{"compound": "a-Si3N4 with an areal density of 4.3 per nm² for NH2 and 4.3 per nm² for NH", "system": "reaction N-H* + MoCl5 → N-MoCl4* + HCl at a full inhibitor layer of 2,2,6,6-tetramethyl-3,5-heptanedione (enol) (bound by Hthd + NH2* → C11H19O2* + NH3; 1.7 per nm²), less one molecule per cell,, lateral cell area 1.16 nm², under 10 Pa of gas", "method": "transition-state theory on HSE06-D3(BJ)//r²SCAN+rVV10", "remark": "not checked against measurements; an unconfirmed saddle; its edge-sharing tetrahedra may be unusually reactive; one patch of a glass that a learned potential made; the reference layer relaxed to a lower form; the slab has a lower form; with estimated vibrations", "log10 of the reverse rate constant in s⁻¹ (400 °C)": 9.9, "log10 of the reaction probability per collision (400 °C)": 0.0}
{"compound": "[WO(OH)3(H2O)2](aq)", "system": "spin-1/2 octahedral complex", "method": "B3LYP-D4/C-PCM with 12 explicit outer waters", "mean bond length from W to oxo [Å]": 1.732, "mean bond length from W to hydroxide [Å]": 1.990, "mean bond length from W to water [Å]": 2.268, "mean number of hydrogen bonds donated to the outer waters": 7, "mean number of hydrogen bonds accepted from the outer waters": 5.5}